When a Rh atom occupying an Au lattice site in A15 AuNb3 (1 in 8) is calculated with r²SCAN, the substitution energy is -0.79 eV.
When Pt substituting for Au (next to 6 Au, 6 La and 2 Sr) in SrLa5Au6 (space group C2/m) (1 in 18) is calculated with WC (remark: doubtful: it includes the strain energy of another functional's geometry), the substitution energy is -0.61 eV.
When As substituting for Si (site 2 of 4) in HfTi4Mo3Si8 (space group Pmm2) (1 in 16) is calculated with r²SCAN, the substitution energy is -0.06 eV.
We ran N12 on a Ga atom occupying a Ge lattice site in Au7Ge2K4 (space group No. 166) (1 in 4) (remark: doubtful: it includes the strain energy of another functional's geometry) and found that its substitution energy is 0.07 eV.
When a Co atom occupying a Ni lattice site (site 1 of 2) in Ni2Ti (space group No. 194) (1 in 24) is calculated with HSE06, the substitution energy is 0.77 eV.
We ran rev-vdW-DF2 on a Ta atom occupying a Zr lattice site (site 2 of 2) in S3SeSnZr (space group No. 156) (1 in 6) and found that its substitution energy is 1.96 eV.
We ran r²SCAN on a Br atom occupying a Se lattice site (site 3 of 3) in BSc6Se5 (space group No. 12) (1 in 15) and found that its substitution energy is 1.22 eV.
We ran PBEsol+D3(BJ) on an In atom occupying a Hg lattice site (next to 1 S and 3 Se) in Hg3SSe2 (space group No. 8) (1 in 18) (remark: doubtful: it includes the strain energy of another functional's geometry) and found that its substitution energy is -0.44 eV.